Calculated properties

Mo₂S₃Se, 2D form by DFT-r2SCAN → formation energy -0.9 eV per atom
ZrSi₅C₃Ge₃ in P3m1 by DFT-r2SCAN (remark: doubtful: it includes the strain energy of another functional's geometry) → formation energy 0.2 eV per atom
WHfO₅ in I4mm by DFT-PBE (remark: doubtful: it includes the strain energy of another functional's geometry) → formation energy -2.6 eV per atom
Ti4O5 in I4/m by DFT (LDA) (remark: doubtful: it includes the strain energy of another functional's geometry) → formation energy -3.1 eV per atom
Fe₂BiScO₆ in R3 by DFT-PBE (remark: doubtful: it includes the strain energy of another functional's geometry) → formation energy -1.8 eV per atom
Ni₃PdCo₃Fe in P4̄m2 by r2SCAN+rVV10 (remark: doubtful: it includes the strain energy of another functional's geometry) → formation energy 0.0 eV per atom
ScGe₂NbO₆ in Amm2 by MACE-MPA-0 (machine-learned potential) → formation energy -2.3 eV per atom
CuCo6 in Cmcm by MS2 (remark: doubtful: it includes the strain energy of another functional's geometry) → formation energy 0.2 eV per atom
aluminium tantalate in P1̄, P1̄-ordered, unlike-pair fraction 53% by DFT-PBE → formation energy -2.9 eV per atom
GaZnScO₄ in R3m by DFT-PBEsol → formation energy -2.4 eV per atom
ZrSnMg₂S₂O₄ in I4/m by DFT-PBE (remark: doubtful: it includes the strain energy of another functional's geometry) → formation energy -1.6 eV per atom
Cd₃SeTe₂ in P6₃mc by DFT (LDA) → formation energy -0.3 eV per atom